| Crystal | Space group | Case | Theory | Remark | Result |
|---|---|---|---|---|---|
| BiSbSTe₂ | - | neutral antimony-on-tellurium antisite defect (Sb_Te) (next to 1 Bi and 2 Sb) in a sheet, pure-element reservoirs, 20-atom supercell | optB88-vdW | doubtful: it includes the strain energy of another functional's geometry | defect formation energy 1.25 eV |
| ordered Ge₀.₅Si₀.₅O₂(001) surface | P4̄2₁m, #113 | t_film = 11.1 Å | PBEsol | - | surface formation energy 2.65 J m⁻² |